Calculated properties

- a (001) superlattice of perovskite BaTiO3 and BaSnO3, 3 and 1 cation planes in turn, stress-free, space group Amm2, pseudocubic axes a ≤ b: LDA (remark: the same calculation in PBEsol on the r2SCAN+rVV10 structure missed its lab check; its symmetry isn't settled) a-axis high-frequency permittivity ε$_∞$ 5.52, high-frequency dielectric constant along b 5.52, cc component of the high-frequency dielectric tensor ε$_∞$ 5.73